| Compound | System | Method | Remark | Result |
|---|---|---|---|---|
| Si(110) surface with each outermost Si atom capped by one H atom | - | PBEsol ΔSCF on r2SCAN+rVV10 geometries | - | interior Si 2p3/2 XPS peak position (ca. 4 Å deep) on a vacuum-referenced binding-energy scale calibrated with one measured line 104.03 eV |
| (101) face of alpha-cristobalite (SiO2) bearing 4.9 silicon-bonded CH3 groups per square nanometer | surface Si atom (bonded to 3 O, and to C of the adsorbate; 2.2 Å below the adsorbate-free surface's top heavy atom) beside reacted hexafluorobutadiene (turned into C5H3F6 (with CH3 from the slab, on Si)), adsorbed at an areal density of 0.61/nm² | PBEsol ΔSCF on r2SCAN+rVV10 geometries | its lab check passed, but had no case like this; other products may be lower | binding energy Eb of the silicon 2p3/2 level with respect to the vacuum level of the surface without adsorbates (calibrated to one measured line) 107.19 eV; binding energy offset of the silicon 2p3/2 photoemission peak from the substrate's own peak -0.03 eV |
| clean NiSi(010) (Pnma setting, b the shortest axis) | surface Si atom (bonded to 4 Ni and Si, and to Ga of the adsorbate; 0.2 Å above the adsorbate-free surface's top heavy atom; one of 2 alike) beside reacted GaCl3 (split into Cl2Ga (on Ni and Si) and Cl (on Si)), adsorbed at an areal density of 0.89/nm² | PBEsol ΔSCF on r2SCAN+rVV10 geometries | its lab check passed, but had no case like this; the thin slab distorts; the surface is metastable, as it has a lower form; other products may be lower | Si 2p3/2 core-level binding energy relative to EF (calibrated against one experimental peak) 99.16 eV; binding energy offset of the silicon 2p3/2 photoemission peak from the substrate's own peak -0.60 eV |
| clean CoSi2(111) with the surface stacking sequence Si/Co/Si | surface Si atom (bonded to 3 Co and 2 Si, and to Cl and Zr of the adsorbate; level with the adsorbate-free surface's top heavy atom; one of 2 alike) beside intact adsorbed ZrCl4, adsorbed at an areal density of 0.91/nm² | r2SCAN ΔSCF on r2SCAN+rVV10 geometries | its lab check passed, but had no case like this; at best metastable, as a reacted form is lower | Si 2p3/2 core-level binding energy relative to EF (calibrated against one experimental peak) 99.44 eV; binding energy offset of the silicon 2p3/2 photoemission peak from the substrate's own peak 0.05 eV; Si 2p3/2 initial-state shift vs. the substrate line 0.14 eV; relaxation contribution to the Si 2p3/2 chemical shift with respect to the substrate peak -0.09 eV |